With DFT (r2SCAN), we obtain for the orthorhombic B1 O6 Sc3 (221) surface (Cmc2₁) a surface energy per unit area of 1.24 J m⁻².
With r²SCAN+rVV10, we obtain for monoclinic As3 In5 Se3 (Cm) a ΔHf of -0.50 eV/atom.
With DFT (r2SCAN), we obtain for rhombohedral Cs4 O1 Tl2 (R-3m) a volume of 41.5 Å³/atom.
Calculations on Cd5OS4 (I-4m2) with r²SCAN+rVV10 yield a phononic thermal conductivity κph parallel to the crystallographic a axis at 300 K from the BTE at the r2SCAN level of 5.24 W m⁻¹ K⁻¹, a lattice contribution to the thermal conductivity along b at 300 K (Boltzmann transport, r2SCAN meta-GGA) of 5.24 W m⁻¹ K⁻¹, a lattice contribution to the c-axis thermal conductivity at 300 K from Boltzmann transport theory at the r2SCAN level of 3.14 W m⁻¹ K⁻¹, a phonon MFP at 50% of cumulative κL at 300 K from the Boltzmann transport equation with r2SCAN of 44.9 nm, a directionally averaged lattice thermal conductivity κl at 300 K for a monoisotopic composition (Peierls–Boltzmann equation, r2SCAN) of 4.64 W m⁻¹ K⁻¹ and a τ_4ph⁻¹/τ_tot⁻¹ for heat-carrying modes (r2SCAN-BTE, T = 300 K) of 30.4 %.
Calculations on Lu2ZrO5 (Cmcm) with DFT (r2SCAN) yield a phononic thermal conductivity κph parallel to the crystallographic a axis at 300 K from the BTE at the r2SCAN level of 12.79 W m⁻¹ K⁻¹, a lattice contribution to the thermal conductivity along b at 300 K (Boltzmann transport, r2SCAN meta-GGA) of 8.73 W m⁻¹ K⁻¹, a lattice contribution to the c-axis thermal conductivity at 300 K from Boltzmann transport theory at the r2SCAN level of 13.90 W m⁻¹ K⁻¹, a phonon MFP at 50% of cumulative κL at 300 K from the Boltzmann transport equation with r2SCAN of 83.9 nm, a directionally averaged lattice thermal conductivity κl at 300 K for a monoisotopic composition (Peierls–Boltzmann equation, r2SCAN) of 11.84 W m⁻¹ K⁻¹ and a τ_4ph⁻¹/τ_tot⁻¹ for heat-carrying modes (r2SCAN-BTE, T = 300 K) of 5.5 %.
With hybrid DFT (HSE06), we obtain for alpha-zinc diphosphide an n-type Fermi surface complexity factor Nv*K* from HSE06 of 2.9, a me* (HSE06, lightest direction) of 0.83 m₀, a HSE06 conduction-band effective mass in the heavy-mass direction of 0.85 m₀, a smallest HSE06-calculated vertical energy difference between the electron band and the next band near the CB edge of 0.08 eV, an assured HSE06 conduction-band complexity factor of 2.9 and an assured electron density-of-states effective mass (HSE06) of 1.73 m₀.
Calculations on cubic Al7 Mg1 (Fm-3m) with DFT (r2SCAN) yield a total magnetic moment per atom of 0.00 Bohr magnetons per atom.
Calculations on monoclinic Ba2 Br2 C1 N2 (C2/m) with rev-vdW-DF2 yield a total magnetic moment per atom of 0.00 Bohr magnetons per atom.
Calculations on tetragonal Cd1 N2 Si1 (I-42d) with DFT (r2SCAN) yield a density ρ of 5.95 g/cc, a formation energy ΔEcp relative to the most competing phases of 23 meV per atom and an atomisation energy per atom of 4.56 eV/atom.
Calculations on CaIn2Bi (P4mm) with r²SCAN+rVV10 yield a shear modulus G of 14 GPa and an elastic modulus of 38 GPa.
With DFT (r2SCAN), we obtain for Al4C2SeS (P3m1) a total magnetic moment per atom of 0.00 Bohr magnetons per atom.
With an optimally tuned hybrid with spin-orbit coupling, we obtain for tetragonal Ag2 Be1 Se4 Sn1 (I-4) a calculated band gap Eg of 1.67 eV.
Calculations on YMnFeO5 (Pbam) with r²SCAN+U yield a phonon mean free path at 50% cumulative lattice thermal conductivity at 300 K (BTE, r2SCAN+U) of 67.7 nm and a Γ_4ph/Γ_total of heat-carrying phonons at 300 K (r2SCAN+U, BTE) of 2.9 %.
With optB86b-vdW, we obtain for L-Mg₂NF a ΔHf of -1.96 eV/atom.
With Boltzmann equation in r²SCAN+rVV10, with Th's mass set to 91.2, we obtain for trigonal N2 S1 Th2 (P-3m1) (temperature: 300, mass of: Th, mass: 91.2) a Tr(κph)/3 at T = 300 K from the phonon Boltzmann equation at the r2SCAN level, with one atomic species assigned a different mass of 19.28 W m⁻¹ K⁻¹, a lattice thermal conductivity along the most conductive direction at 300 K (BTE, r2SCAN, atomic mass of one element changed) of 23.09 W m⁻¹ K⁻¹, a lowest directional κL at 300 K (r2SCAN, phonon BTE, mass of one element altered) of 11.66 W m⁻¹ K⁻¹, a κ_lat anisotropy ratio (max/min) at 300 K from the r2SCAN phonon BTE with mass substitution on a single element of 1.98, an isotopically pure average lattice thermal conductivity at 300 K (r2SCAN, BTE, one element's mass changed) of 19.37 W m⁻¹ K⁻¹ and a mean fractional linewidth ⟨Γ/ω⟩ at T = 300 K from the phonon BTE (r2SCAN, one element assigned a different mass) of 0.99 %.
Calculations on the (01-15) surface of Li2BiCo3O8 (R-3m) (no spin) with r²SCAN+U (remark: may be polar) yield a surface energy per unit area of 1.43 J m⁻².